TaNbCrRu [P4mm] by MACE-MPA-0 (machine-learned potential) => bulk modulus K 250 GPa
Zr2VFe3 [R-3m] by PBEsol => bulk modulus K 178 GPa
CsKPbF6 [P3m1] by vdW-DF3-opt2 (remark: doubtful: the cell is unstable against strain in DFT) => bulk modulus K 27 GPa
Ge3Si7 [Imm2] by PBEsol => bulk modulus K 86 GPa
TiMnRhSn [F-43m] by optB88-vdW => bulk modulus K 186 GPa
NiCu8 [I4/mmm] by GFN1-xTB (tight binding) => bulk modulus K 74 GPa
Rb3LuBr6 [R-3] by HISS => bulk modulus K 12 GPa
SrMgZn [P4/nmm] by HSE06 => bulk modulus K 28 GPa
Mg4CdZnO6 [P-3m1] by PET-OMat-S (machine-learned potential) => bulk modulus K 144 GPa
TiMnRu2 [P4/mmm] by MACE-MPA-0 (machine-learned potential) => bulk modulus K 236 GPa
Cd3STeSe [Cm] by PET-MAD-S 1.6 (machine-learned potential) => bulk modulus K 46 GPa
Cd2Hg2Se2STe [Pm] by Stillinger-Weber (force field) => bulk modulus K 52 GPa
BeZn4S3Se2 [R3m] by MACE-MPA-0 (machine-learned potential) => bulk modulus K 66 GPa
CdZnIn4O8 [F-43m] by PET-OMAD-S (machine-learned potential) => bulk modulus K 143 GPa
HfTeSe2S2 [P-1] by rVV10 => bulk modulus K 34 GPa
MgAuIn [F-43m] by LDA => bulk modulus K 81 GPa